r²SCAN+rVV10//rev-vdW-DF2 gives the reaction CH<sub>3</sub>NC(CH<sub>3</sub>)O* + O* → CH<sub>3</sub>NC(CH<sub>2</sub>)O* + OH* on the Ru(10-11) surface (remark: the same calculation in rev-vdW-DF2 missed its lab check; the barrier may be too low, as DFT didn't follow the whole path) a ΔE‡ from the separately adsorbed reactants of 1.20 eV.
LC-ωPBE-D3(BJ)/SMD//B3LYP-D4 with no outer waters gives the aqueous conversion of [Ti(H3SiO4)(OH)3(H2O)2] (distorted octahedral, singlet, ligand bound by 1 O, protonated at O ×3) to [Ti(H3SiO4)(OH)3(H2O)] (trigonal bipyramidal, singlet, ligand bound by 1 O, protonated at O ×3) (balanced by liquid water; ligand, in any protonation state: silicate) (remark: not checked against measurements) a standard free energy change ΔG° at 25 °C of -12.1 kJ mol⁻¹.
r²SCAN gives F on O's site in amorphous InGaZnO4 of low density (4.75 g/cm³) (charge +1, as a fluoride ion, with F bonded to Ga at 1.90 Å, Zn at 2.10 Å, Zn at 2.21 Å) (remark: a learned potential made the glass) an ω<sub>max</sub> of the defect (harmonic, host fixed) of 426 cm-1 and a Bader charge on that F atom of -0.79 e.
LAK + Boltzmann transport predicts that fcc Rh(100) surface covered by a thin Ru layer quenched from the melt (film areal density 28×10¹⁴ cm⁻², averaged over 2 structural models, A = 116 Å²) (remark: the same calculation in r2SCAN missed its lab check; a learned potential made the layer; so thin a layer can crystallize, which makes the result depend on the cell) has a fraction of drift momentum lost in surface scattering, 1 - p (0 if specular) of 0.486 and a surface-scattering contribution to the resistivity–thickness product per surface, thick-film limit of 3.20 μΩ cm nm.
a mean-field microkinetic model on r²SCAN+rVV10//rev-vdW-DF2 (worse than guessing on published processes) predicts that thermal ALD of PtSi on Si-terminated PtSi(011) (axes b < a < c) from Pt(CH3)2(cod), then SiHCl3, then H2 (doses: 10 Pa for 2 s then 100 Pa for 10 s then 100 Pa for 10 s, with 5 s purges, cod: 1,5-cyclooctadiene) (remark: this model missed its lab check; growth from the precursor alone may be false; the model has no sink for the precursor's carbon, so any that stays limits growth; some by-products' volatility is assumed; no growth of PtSi, with solid C favoured; that may be false, as this functional puts deposition too far uphill) has a net growth per cycle (GPC) of Pt at 300 °C of 0.00 atoms/nm², a net growth per cycle (GPC) of Si at 300 °C of 0.00 atoms/nm², a net growth per cycle (GPC) of Pt at 400 °C of 0.00 atoms/nm² and a net growth per cycle (GPC) of Si at 400 °C of 0.00 atoms/nm².
r²SCAN+rVV10 gives Sn-doped m-HfO<sub>2</sub> (space group P21/c), 3.12 cat.% Sn, with uncompensated O vacancies at 3.12% of O sites (unstressed, disorder represented by a single Hf<sub>31</sub>SnO<sub>62</sub> quasirandom cell) (remark: not checked against measurements) an energy relative to the polar orthorhombic Pca2_1 phase of -48.3 meV per formula unit.
optB88-vdW//rev-vdW-DF2 predicts that CHCHCHCC adsorbed on Cu(111) (remark: the same calculation in rev-vdW-DF2 missed its lab check) has an E<sub>f</sub> (vs. CH<sub>4</sub>(g), H<sub>2</sub>(g)) of 7.84 eV.
r²SCAN gives the [001] symmetric tilt GB Σ13(510) of bcc-Mo a site-to-nucleus distance of the largest interstitial site of 2.31 angstrom.
harmonic transition-state theory on RPBE//rev-vdW-DF2 predicts that the reaction of adsorbed Zn(C₂H₅) with adsorbed IrCl₃ to form adsorbed Zn(C₂H₅)Cl and IrCl₂ on Ir(111) (remark: a bond is so stretched that an adsorbate may be little more than its pieces) has a log10(k<sub>rev</sub>/s⁻¹) at 300 °C, per site at unit coverages of 2.0.
r²SCAN+rVV10 gives a free-standing Hf<sub>0.5</sub>Zr<sub>0.5</sub>O<sub>2</sub> slab (parent phase: tetragonal P42/nmc, orientation: (100), cation layers: 8) (2 O replaced (2 F for each) per 37 Å² surface cell per side, layer-by-layer Hf/Zr ordering, indices of the 3.6 × 3.6 × 5.2 Å bulk cell) (remark: not checked against measurements; it may have no barrier to the lower form; only metastable) an ECoN in cation layer 1 from the surface (mean of both sides) of 5.3, an ECoN in cation layer 2 from the surface (mean of both sides) of 7.0, an ECoN in cation layer 3 from the surface (mean of both sides) of 6.9 and an ECoN in cation layer 4 from the surface (mean of both sides) of 6.8.
r²SCAN predicts that Al at the Cu(111)/bcc Ta(110) coincidence interface (1 solute per 0.78 nm², 14:10 surface unit cell match, twist angle 10.2°, Ta strain 3.1% and -2.7%) (remark: not checked against measurements; an idealized interface, with no sites tried inside the Ta; the conductor would break within itself first) has a ΔE<sub>seg</sub> (free surface) for a solute moving from a bulk Cu substitutional site onto the Cu fracture surface, negative if bound of -0.15 eV.
r²SCAN gives silicon on the lanthanum site in hexagonal lanthana in P-3m1 (q = +1) (remark: such values missed their lab check, which had only other elements) a La 3d core-electron binding energy shift ΔCEBE referenced to defect-free bulk (initial-state model, mean of 3 atoms at a distance of 3.3 Å from the defect centre) of 0.16 eV and a La 3d core-electron binding energy shift ΔCEBE referenced to defect-free bulk (initial-state model, mean of 5 atoms at a distance of 4.0 Å from the defect centre) of 0.24 eV.
optB88-vdW//r²SCAN+rVV10 predicts that tetrakis(dimethylamido)titanium adsorbed on a full inhibitor layer of bis(dimethylamino)dimethylsilane (bound by SiMe2(NMe2)2 + H* → SiC4H12N* + C2H7N; 2.1 per nm²), less one molecule per cell, on a-SiO<sub>2</sub> (4.1 OH/nm²) (1.45 nm² surface unit cell) (remark: not checked against measurements; one patch of a glass that a learned potential made; the reference layer relaxed to a lower form; the slab has a lower form) has a non-dissociative adsorption energy (negative if bound) of -1.03 eV.
LDA gives ZnO in the flat-layer P6_3/mmc-type hexagonal structure (planarity imposed), 8.33% of cation sites occupied by Sr (unstressed, disorder represented by a single Zn<sub>44</sub>Sr<sub>4</sub>O<sub>48</sub> quasirandom cell) (remark: not checked against measurements) a unit-cell parameter a of 3.429 angstrom and a c lattice parameter of 4.498 angstrom.
transition-state theory on rev-vdW-DF2//r²SCAN+rVV10 gives the reaction Ge2H6(g) → GeH3* + GeH3* (dissociative adsorption; GeH3 goes to the Si atom and GeH3 to the Ge atom) at two bonded surface atoms (bare Si and bare Ge) on otherwise H-terminated Si(110) (surface cell area 1.25 nm²) (remark: r2SCAN+rVV10 missed its lab check on barriers) a log10(rate/s⁻¹) per free site from the gas at 1 Torr, 400 °C of 1.0, a log10(rate/s⁻¹) per free site from the gas at 1 Torr, 600 °C of 1.1, a log10(rate/s⁻¹) per free site from the gas at 1 Torr, 800 °C of 1.3, a log10(rate/s⁻¹) per free site from the gas at 1 Torr, 1000 °C of 1.4, a log10[k(400 °C)/s⁻¹], starting from the adsorbed state of 9.0 and a log10[k(600 °C)/s⁻¹], starting from the adsorbed state of 9.8.
r²SCAN+rVV10 predicts that the reaction C2H5O* + H2 → EtOH + H* at a full inhibitor layer of ethanol (bound by EtOH + OH* → C2H5O* + H2O; 5.9 per nm²) on a-HfO<sub>2</sub> (6.7 OH/nm²) (1.19 nm² surface unit cell) (remark: one patch of a glass that a learned potential made; the reference surface relaxed to a lower form) has a q<sub>Bader</sub> of the reacting Hf atom at the transition state of 2.69 e and a q<sub>Bader</sub> of the reacting O atom at the transition state of -1.19 e.
scalar-relativistic r²SCAN predicts that an isolated pair of neutral Ne and Tl atoms (lowest electronic state found, head-on collision, by centre-of-mass energy) (remark: not checked against measurements) has a minimum approach distance at an energy of 300 eV of 0.765 angstrom, a minimum approach distance at an energy of 1000 eV of 0.537 angstrom and a minimum approach distance at an energy of 3000 eV of 0.3664 angstrom.
rev-vdW-DF2 gives SiFN(CH<sub>3</sub>)<sub>2</sub>* ⟶ SiN(CH<sub>3</sub>)<sub>2</sub>* + F* at the Ni-terminated (100) facet of δ-phase Ni<sub>2</sub>Si (lattice constants b < a < c) (remark: not checked against measurements) a reaction energy for separately adsorbed reactants and products of 0.87 eV.
HSE06 predicts that interstitial nickel in hexagonal gallium(III) nitride (charge +1, spin 1/2, about Cs symmetry, nucleus: Ni with 3 N at 1.92 to 1.98 Å and 6 Ga at 2.31 to 2.46 Å, part of the defect and with the most spin) (remark: not checked against measurements) has a C<sub>Q</sub>(⁶¹Ni) of -58.7 MHz and an asymmetry parameter η of 0.05.
r²SCAN on HSE06 geometries gives N on O's site next to interstitial H in wurtzite ZnO in P63mc (charge +1, spin 1/2, about Cs symmetry, nucleus: N with 1 H at 1.03 Å and 3 Zn at 1.98 to 2.30 Å, part of the defect and with the most spin) a spin density integrated over the atom's Voronoi cell of 0.622 electrons.
DLPNO-CCSD(T)/CBS//B3LYP-D4 plus ωB97M-V/SMD solvation predicts that the aqueous-phase oxidation of SiH(SiH<sub>3</sub>)<sub>2</sub>-SiH<sub>3</sub> (a model cluster for silicon) by HO<sub>2</sub>⁻ at the Si-Si bond (stepwise oxidation mechanism, 3 additional explicit waters, etchant concentration 1 mol/L) (remark: this method missed its lab check) has a Gibbs free energy of the reactant complex relative to the separated reactants at 25 °C of 28.5 kJ mol⁻¹, a ΔG‡(TS1) vs. separated reactants (Si–O formation, 25 °C) of 35.8 kJ mol⁻¹, a ΔG of the pre-cleavage intermediate measured from the separated reactants at 25 °C of 18.2 kJ mol⁻¹, a Gibbs free energy of TS2 (Si–O formation, Si–Si and O–O cleavage, H transfer) relative to the separated reactants at 25 °C of 36.1 kJ mol⁻¹ and a Gibbs energy ΔG of the post-reactive complex relative to the reactants at infinite separation (25 °C) of -486.8 kJ mol⁻¹.
r²SCAN+rVV10 predicts that the reaction HF(g) → HF(surface, split or whole) on hydroxylated anatase TiO2(001), with 4.7 terminal OH per nm², after adsorbing 4.7 HF per nm² (1.28 nm² cell) (remark: not checked against measurements; a rebuilt layer, which a real surface needn't reach) has a mean ΔE<sub>rxn</sub> from zero up to this coverage of -1.31 eV and a mean energy of reaction for raising the coverage from 3.1 per nm² to this value of -1.34 eV.
r²SCAN+rVV10//rev-vdW-DF2 gives SiBr<sub>2</sub>I<sub>2</sub> adsorbed on the Si-terminated C54 TiSi<sub>2</sub>(111) surface (remark: the same calculation in rev-vdW-DF2 missed its lab check on binding energies) a ΔG<sub>ads</sub> (harmonic approximation, 200 °C, 10 Pa) of 0.73 eV, a ΔG<sub>ads</sub> (harmonic approximation, 300 °C, 10 Pa) of 1.00 eV and a ΔG<sub>ads</sub> (harmonic approximation, 400 °C, 10 Pa) of 1.27 eV.
binary-encounter-Bethe (BEB) theory on Hartree-Fock orbitals with an ωB97M-V threshold predicts that gaseous CF3CHFCF3 (name: 1,1,1,2,3,3,3-heptafluoropropane) (remark: not checked against measurements; its ionization threshold is unsure) has a Maxwell-averaged electron ionisation rate coefficient ⟨σv⟩ at T<sub>e</sub> = 2 eV of 1.2e-17 m³/s, a Maxwell-averaged electron ionisation rate coefficient ⟨σv⟩ at T<sub>e</sub> = 3 eV of 2.3e-16 m³/s, a Maxwell-averaged electron ionisation rate coefficient ⟨σv⟩ at T<sub>e</sub> = 5 eV of 3.2e-15 m³/s and a Maxwell-averaged electron ionisation rate coefficient ⟨σv⟩ at T<sub>e</sub> = 10 eV of 3.3e-14 m³/s.
scalar-relativistic CCSD(T) predicts that an isolated system of one neutral krypton atom and one neutral lanthanum atom (lowest electronic state found, unrestricted calculation) (remark: unlike r2SCAN's) has an excess of α over β electrons at an interatomic distance of 1.2 Å of 1, an excess of α over β electrons at an interatomic distance of 1.6 Å of 1, an excess of α over β electrons at an interatomic distance of 3 Å of 1, an excess of α over β electrons at an interatomic distance of 3.25 Å of 1 and an excess of α over β electrons at an interatomic distance of 3.5 Å of 1.
PBEsol gives a rutile TiO<sub>2</sub> supercell (8 formula units) containing 1 oxygen vacancy and 2 Al substituting for Ti (lowest-energy configuration found, (101) film under -2% biaxial strain, space group P1, ideal rutile axes, single domain, 0 K, constant strain) (remark: the same calculation in r2SCAN+rVV10 missed its lab check; r2SCAN+rVV10 missed a lab check of how strain shifts anatase's soft mode; undoped rutile TiO2 comes out much too soft) an out-of-plane ΔP at 1 MV/cm (softer polarity) of 5.74 μC cm⁻² and a stored energy density U (E = 1 MV/cm, out of plane, softer polarity) of 2.87 J/cm³.
RPBE//rev-vdW-DF2 gives the reaction WH2(Cp)* → WH2* + (Cp)* on W(110) (remark: DFT didn't follow the whole path) a transition-state energy relative to the adsorbed reactant of 2.11 eV.
B2GP-PLYP-D3(BJ)//ωB97X-D3(BJ) gives gaseous In(MeCp)Me (name: methyl(methylcyclopentadienyl)indium) (remark: not checked against measurements) a vertical ionization potential of 6.39 eV, an adiabatic ionization energy (AIE) of 5.73 eV, a vertical electron affinity (VEA) of 1.00 eV, an adiabatic EA (anion rearranges during geometry optimization) of 1.78 eV and a VDE (rearranged anion) of 2.39 eV.
LDA predicts that Lu-substituted wurtzite AlN (33.3% cation-site substitution) ((0001) film, in-plane biaxial strain 0%, a single quasi-random Al<sub>32</sub>Lu<sub>16</sub>N<sub>48</sub> configuration) (remark: not checked against measurements) has a longitudinal sound velocity v<sub>33</sub>^D of 6.48 km/s.
r²SCAN ΔSCF gives an O atom (neighbours In at 2.10 Å (which has 5 O), Zn at 2.15 Å (4 O), In at 2.15 Å (5 O), In at 2.19 Å (6 O); 2.65 Å from the defect) at an O vacancy holding one H (charge +1; as H on metal; the missing O was bonded to 3 In and 1 Ga; nearest metals In at 2.2 Å, In at 2.3 Å, Zn at 2.8 Å, In at 2.8 Å and Ga at 3.3 Å) in amorphous In-Ga-Zn-O (In:Ga:Zn = 4:1:1) (remark: not checked against measurements; a learned potential made the glass; without the cell's charged background, about 0.2 eV higher per unit of positive charge) a ΔBE(O 1s) relative to the O mean in the defect-free film of -0.09 eV.
rev-vdW-DF2//r²SCAN+rVV10 gives the reaction 1/2 Br2(g) → Br(surface) on bare buckled-dimer Si(100), p(2×2) cell, following bromine adsorption to 10.2 × 10¹⁴ cm⁻² (surface unit cell of 1.18 nm²) (remark: r2SCAN+rVV10 missed its lab check on metals; a rebuilt layer, which a real surface needn't reach) a mean ΔE<sub>rxn</sub> from zero up to this coverage of -1.75 eV and a mean energy of reaction for raising the coverage from 8.5 per nm² to this value of -1.31 eV.
r²SCAN with spin–orbit coupling gives Ag<sub>3</sub>BO<sub>3</sub> (silver orthoborate) in R32 (structure optimized with r2SCAN) (remark: the lattice has imaginary phonons at 295 K in one or more functionals) a ballistic conductance per unit area across the (0001) plane of 0.0622 ×10¹⁵ S/m², a ballistic conductance per unit area across the (10-10) plane of 0.0579 ×10¹⁵ S/m², a ballistic conductance per unit area across the (11-20) plane of 0.0581 ×10¹⁵ S/m² and a ballistic conductance per unit area across the (10-11) plane of 0.0620 ×10¹⁵ S/m².